Calculated properties

Calculations on dinickel germanide [P6$_3$/mmc] (at 10 GPa) with SCAN yield a calculated band gap E$_g$ of 0.00 eV. With PBE+D4, we obtain for copper indium oxide [P4mm] a calculated band gap E$_g$ of 0.00 eV. Calculations on Ba$_2$SeS [P4/mmm] with B3PW91 yield a calculated band gap E$_g$ of 3.33 eV. With DFT-PBEsol, we obtain for Be$_2$GaN$_2$Cl [P$\bar{6}$m2] a calculated band gap E$_g$ of 0.71 eV.